Calculated properties

1. Zr2TiS4Se2 (Cm), neutral Se-on-S antisite (site 3 of 4), 36-atom cell, from the pure elements: HSE06+D3(BJ) (remark: doubtful: it includes the strain energy of another functional's geometry) defect formation energy 0.43 eV
2. Zn$_2$Mg$_2$CsAs$_3$ (#47), neutral vacancy on the magnesium sublattice (V$_{Mg}$), 32-atom host supercell, chemical potentials taken from the elemental phases: mBEEF (remark: doubtful: it includes the strain energy of another functional's geometry) defect formation energy 2.96 eV
3. InGaN2 (Cc), neutral Cu interstitial, 32-atom cell, from the pure elements: DFT (PBEsol) defect formation energy 3.63 eV
4. YAg9Bi2 (P-1), neutral Ag vacancy (site 3 of 3), 36-atom cell, from the pure elements: MACE-MPA-0 (machine-learned potential) defect formation energy 0.52 eV
5. GaZrSc$_2$N (#123), neutral native scandium interstitial (Sc$_{i}$), 40-atom host supercell, chemical potentials taken from the elemental phases: HSE06 hybrid DFT (remark: doubtful: it includes the strain energy of another functional's geometry) defect formation energy 5.02 eV
6. AlCu$_2$Ti (#99), neutral vacancy on the titanium sublattice (V$_{Ti}$) (site 2 of 3), 48-atom host supercell, chemical potentials taken from the elemental phases: MACE-MPA-0 (machine-learned potential) defect formation energy 2.25 eV
7. C$_3$N (#65), neutral carbon on the nitrogen site (C$_{N}$), in the carbon-rich limit, using a cell of 32 atoms: rVV10 (remark: doubtful) defect formation energy 2.72 eV
8. MoK$_2$O$_3$S (#12), neutral vacancy on the oxygen sublattice (V$_{O}$) (2-fold site), 28-atom host supercell, chemical potentials taken from the elemental phases: HSE06 hybrid DFT defect formation energy 4.58 eV
9. Ge8S3Se5 (P1), neutral S-on-Se antisite (site 3 of 4), 32-atom cell, from the pure elements: r²SCAN+rVV10 defect formation energy -0.24 eV
10. Sn$_4$PbMgSe$_6$ (#10), neutral vacancy on the selenium sublattice (V$_{Se}$) (site 4 of 4), 24-atom host supercell, chemical potentials taken from the elemental phases: HSE06 hybrid DFT (remark: doubtful: it includes the strain energy of another functional's geometry) defect formation energy 1.99 eV
11. AlMoNb$_2$C$_2$ (#156), neutral vacancy on the carbon sublattice (V$_{C}$) (site 4 of 4), 48-atom host supercell, chemical potentials taken from the elemental phases: r2SCAN meta-GGA (remark: doubtful) defect formation energy 0.01 eV
12. Ga$_4$Ba$_3$Si$_2$ (#12), neutral native silicon interstitial (Si$_{i}$), 27-atom host supercell, chemical potentials taken from the elemental phases: HSE06 hybrid DFT (remark: doubtful: it includes the strain energy of another functional's geometry) defect formation energy 1.27 eV
13. Rb2Ag2ZrSe2Te2 (C2), neutral Te-on-Ag antisite (site 2 of 2), 36-atom cell, from the pure elements: HSE06 hybrid DFT defect formation energy 1.92 eV
14. Al$_9$NbTi$_2$ (#139), neutral aluminum on the niobium site (Al$_{Nb}$), 48-atom host supercell, chemical potentials taken from the elemental phases: r2SCAN meta-GGA defect formation energy 2.57 eV
15. Mg$_5$CaSe$_6$ (#12), neutral vacancy on the selenium sublattice (V$_{Se}$) (site 1 of 2), 36-atom host supercell, chemical potentials taken from the elemental phases: SG4 (remark: doubtful: it includes the strain energy of another functional's geometry) defect formation energy 3.96 eV
16. TaZr$_3$Se$_7$Te (#8), neutral native zirconium interstitial (Zr$_{i}$), 36-atom host supercell, chemical potentials taken from the elemental phases: r2SCAN meta-GGA (remark: doubtful: it includes the strain energy of another functional's geometry) defect formation energy -1.81 eV
17. ZnCaSi (#194), neutral vacancy on the zinc sublattice (V$_{Zn}$), 24-atom host supercell, chemical potentials taken from the elemental phases: DFT-LDA defect formation energy 1.45 eV
18. AuMgP (#156), neutral magnesium on the gold site (Mg$_{Au}$) (3-fold site), 24-atom host supercell, chemical potentials taken from the elemental phases: DFT-LDA (remark: doubtful: it includes the strain energy of another functional's geometry) defect formation energy -0.72 eV
19. LiYbCu2P2 (P-3m1), neutral P-on-Cu antisite, 24-atom cell, from the pure elements: SevenNet-l3i5 (machine-learned potential) defect formation energy 1.03 eV
20. V$_3$WSe$_8$, neutral vacancy on the vanadium sublattice (v$_{V}$) (site 3 of 3) in a sheet, 36-atom host supercell, chemical potentials taken from the elemental phases: MACE-MPA-0 (machine-learned potential) defect formation energy 3.50 eV
21. V$_5$B$_2$C (#140), neutral native boron interstitial (B$_{i}$), 32-atom host supercell, chemical potentials taken from the elemental phases: DFT-LDA (remark: doubtful: it includes the strain energy of another functional's geometry) defect formation energy 0.02 eV
22. AlGa$_2$As$_3$ (#9), neutral native aluminum interstitial (Al$_{i}$), 48-atom host supercell, chemical potentials taken from the elemental phases: HSE06 hybrid DFT (remark: doubtful: it includes the strain energy of another functional's geometry) defect formation energy 3.41 eV
23. PdSrP (#187), neutral hydrogen interstitial (H$_{i}$), 24-atom host supercell, chemical potentials taken from the elemental phases: r2SCAN meta-GGA defect formation energy 0.20 eV
24. ordered Ga$_{0.5}$Al$_{0.5}$P (#10), neutral phosphorus on the gallium site (P$_{Ga}$), 48-atom host supercell, chemical potentials taken from the elemental phases: r2SCAN meta-GGA (remark: doubtful) defect formation energy 2.45 eV